First-principles data

derived from the study of a defect (r2SCAN, against HSE06's band edges), and from the study of self-trapping (r2SCAN, with the carrier's self-interaction removed) run on orthorhombic Rb₂LiVO₄ (Cmc2₁) finished: reaction energy for replacement of a hole by a proton = -1.05 eV
derived from the study of a defect (r2SCAN, against HSE06's band edges), and from the study of self-trapping (r2SCAN, with the carrier's self-interaction removed) run on γ-TeO₂, Hᵢ finished: reaction energy for replacement of a hole by a proton = -1.34 eV
derived from the study of a defect (r2SCAN, against HSE06's band edges), and from the study of self-trapping (r2SCAN, with the carrier's self-interaction removed) run on Bi7Ta3O18 (P1), interstitial H finished: reaction energy for replacement of a hole by a proton = -1.05 eV
derived from the study of a defect (r2SCAN, against HSE06's band edges), and from the study of self-trapping (r2SCAN, with the carrier's self-interaction removed) run on monoclinic Ba₂ZnO₃ (C2/c), Hᵢ finished: reaction energy for replacement of a hole by a proton = -0.98 eV
derived from the study of a defect (r2SCAN, against HSE06's band edges), and from the study of self-trapping (r2SCAN, with the carrier's self-interaction removed) run on rhombohedral Li₂MoO₄ (R-3) finished: reaction energy for replacement of a hole by a proton = -1.61 eV
derived from the study of a defect (r2SCAN, against HSE06's band edges), and from the study of self-trapping (r2SCAN, with the carrier's self-interaction removed) run on rock salt SrO, Hᵢ finished: reaction energy for replacement of a hole by a proton = -0.92 eV
derived from the study of a defect (r2SCAN, against HSE06's band edges), and from the study of self-trapping (r2SCAN, with the carrier's self-interaction removed) run on spinel ZnSc₂O₄ finished: reaction energy for replacement of a hole by a proton = -1.52 eV
derived from the study of a defect (r2SCAN, against HSE06's band edges), and from the study of self-trapping (r2SCAN, with the carrier's self-interaction removed) run on orthorhombic Ba₃SnO₄ (Pmn2₁) finished: reaction energy for replacement of a hole by a proton = -0.73 eV
derived from the study of a defect (r2SCAN, against HSE06's band edges), and from the study of self-trapping (r2SCAN, with the carrier's self-interaction removed) run on cubic In₃GaO₆ (Ia-3) finished: reaction energy for replacement of a hole by a proton = -1.41 eV
derived from the study of a defect (r2SCAN, against HSE06's band edges), and from the study of self-trapping (r2SCAN, with the carrier's self-interaction removed) run on Ruddlesden-Popper Ba₂ZrO₄ (I4/mmm), Hᵢ finished: reaction energy for replacement of a hole by a proton = -1.23 eV
derived from the study of a defect (r2SCAN, against HSE06's band edges), and from the study of self-trapping (r2SCAN, with the carrier's self-interaction removed) run on Y2O2(O2) (C2/m) finished: reaction energy for replacement of a hole by a proton = -0.43 eV
derived from the study of a defect (r2SCAN, against HSE06's band edges), and from the study of self-trapping (r2SCAN, with the carrier's self-interaction removed) run on monoclinic Ba₂Si₃O₈ (P2₁), Hᵢ finished: reaction energy for replacement of a hole by a proton = -1.02 eV
derived from the study of a defect (r2SCAN, against HSE06's band edges), and from the study of self-trapping (r2SCAN, with the carrier's self-interaction removed) run on KSr4(BO3)3 (Ama2), interstitial H finished: reaction energy for replacement of a hole by a proton = -0.82 eV
derived from the study of a defect (r2SCAN, against HSE06's band edges), and from the study of self-trapping (r2SCAN, with the carrier's self-interaction removed) run on Bi3Ga5O12 (Ia-3d) finished: reaction energy for replacement of a hole by a proton = -0.96 eV
derived from the study of a defect (r2SCAN, against HSE06's band edges), and from the study of self-trapping (r2SCAN, with the carrier's self-interaction removed) run on orthorhombic Rb₂LiAsO₄ (Cmc2₁), Hᵢ finished: reaction energy for replacement of a hole by a proton = -0.90 eV
derived from the study of a defect (r2SCAN, against HSE06's band edges), and from the study of self-trapping (r2SCAN, with the carrier's self-interaction removed) run on double perovskite Ba₂YSbO₆ (Fm-3m), Hᵢ finished: reaction energy for replacement of a hole by a proton = -0.98 eV